According to Boltzmann equation in the hybrid HSE06, MgPb2O5 [Cmcm, orthorhombic] (temperature: 300) has an orientationally averaged κph at T = 300 K from the BTE with HSE06 force constants of 5.73 W/(m·K), a κL along the lowest-κ direction at 300 K (HSE06, BTE) of 4.53 W/(m·K), a κL anisotropy (max/min) at 300 K from the HSE06 phonon BTE of 1.46, an average fractional linewidth Γ/ω at T = 300 K from the HSE06 phonon BTE of 4.17 % and a wave-like tunneling fraction of κL at 300 K from the Boltzmann transport equation with HSE06 of 6.06 %.
At the Boltzmann equation in r²SCAN level, Ac6NpO12 [R-3] shows an off-diagonal share of the lattice thermal conductivity at 300 K from r2SCAN Boltzmann transport of 7.75 % and a mean fractional phonon linewidth at T = 300 K from r²SCAN Boltzmann transport calculations of 2.08 %.
According to DFT-r2SCAN, GdCa4Se5 [I4/m, tetragonal] has a G of 38 GPa and an E of 94 GPa.
At the r²SCAN+rVV10 level, PbRbAsO4 [Pnma, orthorhombic] shows a calculated bandgap of 4.07 eV.
At the r²SCAN+rVV10 level, La2Rh3Bi2 [I213] shows a current spin polarisation (positive for majority spin) of 0.00 %, a root-mean-square band velocity at EF of 2.31 10⁵ m/s, a minimum plasma frequency over all directions of 1.50 eV, a resistivity–MFP product of 56.9 10⁻¹⁶ Ω m², a ρλ along the best axis of 56.9 10⁻¹⁶ Ω m² and a ρλ along the worst axis of 56.9 10⁻¹⁶ Ω m².
According to r²SCAN+rVV10, the Bi3Ag (10-11) surface [R-3m, rhombohedral] has a work function Φ of 4.13 eV.
At the r²SCAN+rVV10 level, Ni12Li2P7 [P-6, hexagonal] shows a hyperbolic bandwidth of 0.00 eV, a chroma of 8, a L* value of 78, an a* value of -3, a b* color value (+ yellow, − blue) of 7 and a lowest principal plasma energy of 2.32 eV.
According to r²SCAN+rVV10, Cu2YKP2 [P-3m1, trigonal] has a density of 4.44 g/cm3, an energy above the lowest-energy combination of other phases of -23 meV/atom, a cohesive energy Ec of 4.30 eV per atom and a DOS at EF of 0.17 per eV per atom.
According to r²SCAN+rVV10, Cu2PrSi2 [I4/mmm, tetragonal] has a B0 of 121 GPa.
According to DFT-r2SCAN, ZnNaGe [Imm2, orthorhombic] has an atomic volume of 19.3 Å3/atom.
At the DFT-r2SCAN level, the Ru4U2Y3 (10-1) surface [C2/m, monoclinic] shows a work function Φ of 2.83 eV.
According to phonons alone in r²SCAN, at 300 K, Sc5As2Se4 [C2/m, monoclinic] has a r2SCAN electron mean free path at 300 K of 11.4 nm.
According to DFT-r2SCAN, SnZr2N [P63/mmc, hexagonal] has an atomic volume of 17.3 Å3/atom.
According to r²SCAN with independent particles and G0W0's gap, at long wavelengths, Cd4MgS5 [I-4, tetragonal] has an IPA birefringence Δn(0) in the static limit of 0.001 and a zero-frequency IPA refractive index n(0) of 2.18.
At the DFT-r2SCAN level, Ca8MnFe2N8 [C2/m] shows a hyperbolic bandwidth of 0.00 eV, a chroma of 11, a L* value of 54, an a* value of -1, a b* color value (+ yellow, − blue) of -11 and a lowest principal plasma energy of 0.94 eV.
At the r²SCAN+rVV10 level, the Sb2TeS2 (100) surface [C2/m, monoclinic] shows an IP of 5.38 eV.
At the DFT-r2SCAN level, the Ti3Tm5N8 (01-12) surface [R-3m, rhombohedral] shows an E_surf of 1.25 J m-2.
According to r²SCAN+rVV10, the (31-1) surface of La6FeTl2 [C2/m] (no spin) (remark: perhaps lowered by a distortion) has an E_surf of 0.90 J m-2.
According to DFT-HSE06, NiMgBr4 [C2/m, monoclinic] (carriers: electrons) (remark: without spin-orbit coupling) has a smallest principal electron effective mass (HSE06) of 1.33 m_0, an assured DOS mass md* for electrons from HSE06 of 4.52 m_0, an n-type Fermi surface complexity factor Nv*K* from HSE06 of 5.4, an assured HSE06 conduction-band complexity factor of 1.1, a smallest HSE06-calculated vertical energy difference between the electron band and the next band near the CB edge of 0.01 eV and a minimum vertical separation between the two lowest conduction bands near the CBM (HSE06, up to 5 eV) of 0.01 eV.
According to DFT-r2SCAN, Ta3Ca2Na2O10 [I4/mmm, tetragonal] has an a-axis plasma frequency of 3.11 eV, a plasma frequency along the b axis of 3.11 eV and a c-axis plasma frequency of 0.05 eV.
According to LAK, rock-salt PbTe [Fm-3m] has an E_form of -0.48 eV per atom. When it is measured, the formation enthalpy is -70.7 kJ/mol (298 K).
At the r²SCAN, quasi-harmonic to first order level, NiMgP [Pnma, orthorhombic] shows an αV/3 at 300 K (r2SCAN) of 15.3 ppm/°C, an average linear thermal expansion coefficient from 300 to 1000 K calculated with r2SCAN of 16.6 ppm/°C, a r2SCAN-calculated mean Grüneisen constant at 300 K of 2.03 and a thermal pressure coefficient αK_T at 300 K calculated with r²SCAN of 5.66 MPa/K.
At the r²SCAN+DMFT at 600 K with a fixed double counting level, Sn6Fe6Tb [Cmcm, orthorhombic] shows a relative resistivity variation (assumed scattering rate 1/τ → 0.1/τ) of 6 % and a paramagnetic-state electron thermal conductivity at 600 K from dynamical mean-field theory of 7.6 W/(m·K).
According to DFT-HSE06, AlGaCu2O4 [P-3m1, trigonal] has an E_form of -1.80 eV per atom.